{"formula": "RbMgTlF4", "sg": "I4mm, no. 107", "case": "+2.4% (001) biaxial strain, out-of-plane dimension fixed", "xc": "r²SCAN+D4", "lowest zone-center optical phonon frequency (negative if imaginary) [cm⁻¹]": 45.26, "⟨ε∞⟩": 2.563, "isotropically averaged refractive index n(λ → ∞)": 1.601, "ne − no": -0.050}
{"formula": "tin dioxide", "sg": "Pnma, no. 62", "expt.": "SnO2 (cassiterite, P42/mnm): formation enthalpy -2.0063 eV/atom (298 K)", "xc": "HSE", "E_f [eV/atom]": -1.50}
{"formula": "La3FeRu2Co6", "sg": "C2/m, no. 12", "xc": "GGA-PBEsol", "remark": "doubtful: it relaxed to a cell whose proportions differ from the given one's by over 8%", "average volume per atom [Å^3/atom]": 17.7}
{"formula": "CuAu-type copper indium diselenide", "case": "+3% (001) biaxial strain, out-of-plane dimension fixed", "expt.": "unstrained CuInSe2 (chalcopyrite, I-42d): band gap 1.04 eV", "xc": "HSE", "computed band gap [eV]": 0.49}